Calculated properties

Crystal  Space group  System  Method  Remark  Result
Si  -  diffusion of interstitial Ar, path: the lowest for long-range travel, charge 0  DFT-PBEsol  a rival form or path lies close; the same calculation in r2SCAN missed its lab check  migration volume (positive if pressure raises the barrier) -0.6 Å^3; slope of migration energy vs. tensile biaxial strain in the (001) plane 4 meV/%; lowest (signed) strain coefficient of the migration energy among orientations, under uniaxial tension along [110] -71 meV/%; maximum strain derivative of the migration barrier over orientations, uniaxial stress along [110] (tensile strain positive) 75 meV/%
Al  -  diffusion of Al-site Pd via Al vacancies, path: the lowest for long-range travel  RPBE  a rival form or path lies close; the same calculation in PBEsol missed its lab check  migration volume (positive if pressure raises the barrier) 5.4 Å^3; lowest slope of migration energy vs. tensile biaxial strain in the (111) plane among hop orientations -46 meV/%; rate of change of the diffusion barrier with equibiaxial tensile strain in the (111) plane, highest value over orientations -9 meV/%; lowest (signed) strain coefficient of the migration energy among orientations, under uniaxial tension along [100] -40 meV/%; maximum strain derivative of the migration barrier over orientations, uniaxial stress along [100] (tensile strain positive) 9 meV/%
wurtzite AlN  P63mc  Ga migration by the interstitial mechanism, path: the lowest for long-range travel within one plane, charge +1  DFT-PBEsol  a rival form or path lies close; not checked against measurements  migration volume (positive if pressure raises the barrier) 1.9 Å^3; slope of migration energy vs. tensile biaxial strain in the (001) plane 6 meV/%; lowest (signed) strain coefficient of the migration energy among orientations, under uniaxial tension along [100] -9 meV/%; maximum strain derivative of the migration barrier over orientations, uniaxial stress along [100] (tensile strain positive) 24 meV/%
diamond-cubic Ge  Fd-3m  Br migration by the interstitial mechanism, path: the lowest for long-range travel, charge +1  DD-r²SCAN  the same calculation in r2SCAN missed its lab check  migration volume (positive if pressure raises the barrier) 4.6 Å^3; lowest slope of migration energy vs. tensile biaxial strain in the (001) plane among hop orientations -60 meV/%; rate of change of the diffusion barrier with equibiaxial tensile strain in the (001) plane, highest value over orientations 36 meV/%; lowest (signed) strain coefficient of the migration energy among orientations, under uniaxial tension along [110] -60 meV/%; maximum strain derivative of the migration barrier over orientations, uniaxial stress along [110] (tensile strain positive) 55 meV/%
GaAs (gallium arsenide)  -  diffusion of Ga-site Y via Ga vacancies, path: the lowest for long-range travel, charge -3  DD-r²SCAN  the same calculation in r2SCAN missed its lab check  migration volume (positive if pressure raises the barrier) 1.0 Å^3; lowest slope of migration energy vs. tensile biaxial strain in the (001) plane among hop orientations -53 meV/%; rate of change of the diffusion barrier with equibiaxial tensile strain in the (001) plane, highest value over orientations 70 meV/%; lowest (signed) strain coefficient of the migration energy among orientations, under uniaxial tension along [110] -39 meV/%; maximum strain derivative of the migration barrier over orientations, uniaxial stress along [110] (tensile strain positive) 82 meV/%
anatase (TiO2)  -  diffusion of interstitial F, path: the lowest for long-range travel within one plane, charge +1  DFT-HSE06  a rival form or path lies close; not checked against measurements  migration volume (positive if pressure raises the barrier) 1.0 Å^3; slope of migration energy vs. tensile biaxial strain in the (001) plane -51 meV/%; lowest (signed) strain coefficient of the migration energy among orientations, under uniaxial tension along [100] -35 meV/%; maximum strain derivative of the migration barrier over orientations, uniaxial stress along [100] (tensile strain positive) -5 meV/%
rutile GeO2  -  diffusion of O-site F via O vacancies, path: the lowest for long-range travel along one line, charge +3  DFT-PBEsol  the pair may not be bound; a rival form or path lies close; not checked against measurements  migration volume (positive if pressure raises the barrier) 1.6 Å^3; slope of migration energy vs. tensile biaxial strain in the (001) plane 43 meV/%; lowest (signed) strain coefficient of the migration energy among orientations, under uniaxial tension along [100] -10 meV/%; maximum strain derivative of the migration barrier over orientations, uniaxial stress along [100] (tensile strain positive) 31 meV/%
c-In2O3  -  diffusion of In-site La via In vacancies, path: the lowest for long-range travel, charge -3  DFT-HSE06  a rival form or path lies close; not checked against measurements  migration volume (positive if pressure raises the barrier) 4.1 Å^3; lowest slope of migration energy vs. tensile biaxial strain in the (001) plane among hop orientations -158 meV/%; rate of change of the diffusion barrier with equibiaxial tensile strain in the (001) plane, highest value over orientations 61 meV/%; lowest (signed) strain coefficient of the migration energy among orientations, under uniaxial tension along [110] -82 meV/%; maximum strain derivative of the migration barrier over orientations, uniaxial stress along [110] (tensile strain positive) 58 meV/%
GaN (gallium nitride)  -  diffusion of interstitial W, path: the lowest for long-range travel within one plane, charge +2  DFT-PBEsol  a rival form or path lies close; not checked against measurements  migration volume (positive if pressure raises the barrier) 0.6 Å^3
cubic C  No. 227  diffusion of interstitial W, path: the lowest for long-range travel, charge 0  DFT-r2SCAN  a rival form or path lies close; this method missed its lab check  migration volume (positive if pressure raises the barrier) 3.1 Å^3; lowest slope of migration energy vs. tensile biaxial strain in the (001) plane among hop orientations -286 meV/%; rate of change of the diffusion barrier with equibiaxial tensile strain in the (001) plane, highest value over orientations 61 meV/%; lowest (signed) strain coefficient of the migration energy among orientations, under uniaxial tension along [110] -261 meV/%; maximum strain derivative of the migration barrier over orientations, uniaxial stress along [110] (tensile strain positive) 322 meV/%
tetragonal HfSiO4  No. 141  diffusion of O-site F via O vacancies, path: the lowest for long-range travel, charge +1  DFT-r2SCAN  a rival form or path lies close; not checked against measurements  migration volume (positive if pressure raises the barrier) 0.1 Å^3; slope of migration energy vs. tensile biaxial strain in the (001) plane -17 meV/%; lowest (signed) strain coefficient of the migration energy among orientations, under uniaxial tension along [100] -22 meV/%; maximum strain derivative of the migration barrier over orientations, uniaxial stress along [100] (tensile strain positive) 6 meV/%
Mo  -  diffusion of Mo-site Zn via Mo vacancies, path: the lowest for long-range travel  RPBE  the same calculation in PBEsol missed its lab check  migration volume (positive if pressure raises the barrier) 0.5 Å^3; lowest slope of migration energy vs. tensile biaxial strain in the (110) plane among hop orientations -46 meV/%; rate of change of the diffusion barrier with equibiaxial tensile strain in the (110) plane, highest value over orientations 34 meV/%; lowest (signed) strain coefficient of the migration energy among orientations, under uniaxial tension along [100] -6 meV/%; maximum strain derivative of the migration barrier over orientations, uniaxial stress along [100] (tensile strain positive) 0 meV/%
orthorhombic HfO2 (hafnium oxide)  No. 29  diffusion of O-site F via O vacancies, path: the lowest for long-range travel along one line, charge +3  DFT-PBEsol  the pair may not be bound; a rival form or path lies close; not checked against measurements  migration volume (positive if pressure raises the barrier) 1.4 Å^3; slope of migration energy vs. tensile biaxial strain in the (001) plane -15 meV/%; dE_m/dε (uniaxial stress ∥ [100], tensile ε > 0) 18 meV/%
α-quartz SiO2  No. 154  diffusion of interstitial Al, path: the lowest for long-range travel along one line, charge +3  DFT-PBEsol  a rival form or path lies close; not checked against measurements  migration volume (positive if pressure raises the barrier) -4.5 Å^3; slope of migration energy vs. tensile biaxial strain in the (001) plane -13 meV/%; lowest (signed) strain coefficient of the migration energy among orientations, under uniaxial tension along [100] -16 meV/%; maximum strain derivative of the migration barrier over orientations, uniaxial stress along [100] (tensile strain positive) 11 meV/%
hexagonal La2O3  No. 164  diffusion of La-site Ga via La vacancies, path: the lowest for long-range travel within one plane, charge -3  DFT-PBEsol  a rival form or path lies close; not checked against measurements  migration volume (positive if pressure raises the barrier) 6.5 Å^3; slope of migration energy vs. tensile biaxial strain in the (001) plane 68 meV/%; lowest (signed) strain coefficient of the migration energy among orientations, under uniaxial tension along [100] -7 meV/%; maximum strain derivative of the migration barrier over orientations, uniaxial stress along [100] (tensile strain positive) 33 meV/%
Cu  -  diffusion of Cu-site Ru via Cu vacancies, path: the lowest for long-range travel  RPBE  a rival form or path lies close; the same calculation in PBEsol missed its lab check  migration volume (positive if pressure raises the barrier) 0.3 Å^3; lowest slope of migration energy vs. tensile biaxial strain in the (111) plane among hop orientations -27 meV/%; rate of change of the diffusion barrier with equibiaxial tensile strain in the (111) plane, highest value over orientations 22 meV/%; lowest (signed) strain coefficient of the migration energy among orientations, under uniaxial tension along [100] -68 meV/%; maximum strain derivative of the migration barrier over orientations, uniaxial stress along [100] (tensile strain positive) 33 meV/%
Rh  -  diffusion of Rh-site Mn via Rh vacancies, path: the lowest for long-range travel  DFT-PBEsol  a rival form or path lies close; this method missed its lab check  migration volume (positive if pressure raises the barrier) 1.9 Å^3; lowest slope of migration energy vs. tensile biaxial strain in the (111) plane among hop orientations -72 meV/%; rate of change of the diffusion barrier with equibiaxial tensile strain in the (111) plane, highest value over orientations -34 meV/%; lowest (signed) strain coefficient of the migration energy among orientations, under uniaxial tension along [100] -108 meV/%; maximum strain derivative of the migration barrier over orientations, uniaxial stress along [100] (tensile strain positive) 34 meV/%
rutile SnO2  -  diffusion of interstitial As, path: the lowest for long-range travel, charge +3  DFT-HSE06  depends on the cell's size; a rival form or path lies close; not checked against measurements  migration volume (positive if pressure raises the barrier) -1.3 Å^3; slope of migration energy vs. tensile biaxial strain in the (001) plane 249 meV/%; dE_m/dε (uniaxial stress ∥ [100], tensile ε > 0) 52 meV/%
monoclinic HfZrO4 (hafnium zirconium oxide)  No. 7  diffusion of interstitial Cr, an ordered alloy, path: the lowest for long-range travel along one line, charge +3  DFT-r2SCAN  a rival form or path lies close; not checked against measurements  migration volume (positive if pressure raises the barrier) -3.5 Å^3
MgO (magnesium oxide)  -  diffusion of interstitial Ag, path: the lowest for long-range travel, charge +1  DFT-HSE06  a rival form or path lies close; not checked against measurements  migration volume (positive if pressure raises the barrier) -0.2 Å^3; lowest slope of migration energy vs. tensile biaxial strain in the (001) plane among hop orientations -291 meV/%; rate of change of the diffusion barrier with equibiaxial tensile strain in the (001) plane, highest value over orientations 150 meV/%; lowest (signed) strain coefficient of the migration energy among orientations, under uniaxial tension along [110] -162 meV/%; maximum strain derivative of the migration barrier over orientations, uniaxial stress along [110] (tensile strain positive) 71 meV/%
W  -  diffusion of W-site Mg via W vacancies, path: the lowest for long-range travel  RPBE  the same calculation in PBEsol missed its lab check  migration volume (positive if pressure raises the barrier) 0.8 Å^3; lowest slope of migration energy vs. tensile biaxial strain in the (110) plane among hop orientations -85 meV/%; rate of change of the diffusion barrier with equibiaxial tensile strain in the (110) plane, highest value over orientations 55 meV/%; lowest (signed) strain coefficient of the migration energy among orientations, under uniaxial tension along [100] -9 meV/%; maximum strain derivative of the migration barrier over orientations, uniaxial stress along [100] (tensile strain positive) -2 meV/%
hcp Ti  -  Ti vacancy diffusion, path: a nearest-neighbour hop in the basal plane  DFT-r2SCAN  a loosely converged saddle; the same calculation in PBEsol missed its lab check  migration volume (positive if pressure raises the barrier) -0.2 Å^3; slope of migration energy vs. tensile biaxial strain in the (001) plane 12 meV/%; lowest (signed) strain coefficient of the migration energy among orientations, under uniaxial tension along [100] -52 meV/%; maximum strain derivative of the migration barrier over orientations, uniaxial stress along [100] (tensile strain positive) 91 meV/%
alpha-Al2O3  No. 167  diffusion of interstitial Cl, path: the lowest for long-range travel, charge +1  DFT-HSE06  a rival form or path lies close; not checked against measurements  migration volume (positive if pressure raises the barrier) -1.3 Å^3; slope of migration energy vs. tensile biaxial strain in the (001) plane 182 meV/%; lowest (signed) strain coefficient of the migration energy among orientations, under uniaxial tension along [100] -21 meV/%; maximum strain derivative of the migration barrier over orientations, uniaxial stress along [100] (tensile strain positive) 173 meV/%
Ru  -  diffusion of Ru-site Zr via Ru vacancies, path: the lowest for long-range travel  DFT-PBEsol  a rival form or path lies close; this method missed its lab check  migration volume (positive if pressure raises the barrier) 2.8 Å^3; slope of migration energy vs. tensile biaxial strain in the (001) plane -66 meV/%; lowest (signed) strain coefficient of the migration energy among orientations, under uniaxial tension along [100] -72 meV/%; maximum strain derivative of the migration barrier over orientations, uniaxial stress along [100] (tensile strain positive) 37 meV/%
C54 TiSi2  -  diffusion of Si-site As via Si vacancies, path: the lowest for long-range travel along one line  DFT-PBEsol  a rival form or path lies close; not checked against measurements  migration volume (positive if pressure raises the barrier) 3.7 Å^3; slope of migration energy vs. tensile biaxial strain in the (001) plane -63 meV/%; dE_m/dε (uniaxial stress ∥ [100], tensile ε > 0) -21 meV/%
Au  Fm-3m  N migration by the interstitial mechanism, path: the lowest for long-range travel  RPBE  the same calculation in PBEsol missed its lab check  migration volume (positive if pressure raises the barrier) -0.2 Å^3; lowest slope of migration energy vs. tensile biaxial strain in the (111) plane among hop orientations -37 meV/%; rate of change of the diffusion barrier with equibiaxial tensile strain in the (111) plane, highest value over orientations 14 meV/%; dE_m/dε (uniaxial stress ∥ [100], tensile ε > 0) 0 meV/%
Ag  -  diffusion of Ag-site Co via Ag vacancies, path: the lowest for long-range travel  RPBE  a rival form or path lies close; the same calculation in PBEsol missed its lab check  migration volume (positive if pressure raises the barrier) 3.9 Å^3; lowest slope of migration energy vs. tensile biaxial strain in the (111) plane among hop orientations -29 meV/%; rate of change of the diffusion barrier with equibiaxial tensile strain in the (111) plane, highest value over orientations -13 meV/%; lowest (signed) strain coefficient of the migration energy among orientations, under uniaxial tension along [100] -42 meV/%; maximum strain derivative of the migration barrier over orientations, uniaxial stress along [100] (tensile strain positive) 17 meV/%
Pt  -  diffusion of Pt-site W via Pt vacancies, path: the lowest for long-range travel  RPBE  the same calculation in PBEsol missed its lab check  migration volume (positive if pressure raises the barrier) 4.2 Å^3; lowest slope of migration energy vs. tensile biaxial strain in the (111) plane among hop orientations -77 meV/%; rate of change of the diffusion barrier with equibiaxial tensile strain in the (111) plane, highest value over orientations -13 meV/%; lowest (signed) strain coefficient of the migration energy among orientations, under uniaxial tension along [100] -103 meV/%; maximum strain derivative of the migration barrier over orientations, uniaxial stress along [100] (tensile strain positive) 36 meV/%
m-ZrO2  -  diffusion of interstitial In, path: the lowest for long-range travel within one plane, charge +3  DFT-r2SCAN  a rival form or path lies close; not checked against measurements  migration volume (positive if pressure raises the barrier) 10.8 Å^3; slope of migration energy vs. tensile biaxial strain in the (001) plane -54 meV/%; dE_m/dε (uniaxial stress ∥ [100], tensile ε > 0) -56 meV/%
rhombohedral LaAlO3  R-3c  B migration by the interstitial mechanism, path: the lowest for long-range travel within one plane, charge +3  DFT-PBEsol  rough, as the host's stress is far from linear; a rival form or path lies close; depends on the cell's size; not checked against measurements  migration volume (positive if pressure raises the barrier) 3.8 Å^3; slope of migration energy vs. tensile biaxial strain in the (001) plane 193 meV/%; lowest (signed) strain coefficient of the migration energy among orientations, under uniaxial tension along [100] -102 meV/%; maximum strain derivative of the migration barrier over orientations, uniaxial stress along [100] (tensile strain positive) 199 meV/%
3C-SiC  F-43m  Pd migration by the interstitial mechanism, path: the lowest for long-range travel, charge 0  DFT-PBEsol  a rival form or path lies close; not checked against measurements  migration volume (positive if pressure raises the barrier) 2.3 Å^3; lowest slope of migration energy vs. tensile biaxial strain in the (001) plane among hop orientations -80 meV/%; rate of change of the diffusion barrier with equibiaxial tensile strain in the (001) plane, highest value over orientations -21 meV/%; lowest (signed) strain coefficient of the migration energy among orientations, under uniaxial tension along [110] -152 meV/%; maximum strain derivative of the migration barrier over orientations, uniaxial stress along [110] (tensile strain positive) 68 meV/%
β-Ga2O3  -  diffusion of O-site N via O vacancies, path: the lowest for long-range travel along one line, charge -1  DFT-PBEsol  a rival form or path lies close; not checked against measurements  migration volume (positive if pressure raises the barrier) 4.1 Å^3; slope of migration energy vs. tensile biaxial strain in the (001) plane -71 meV/%; dE_m/dε (uniaxial stress ∥ [100], tensile ε > 0) 59 meV/%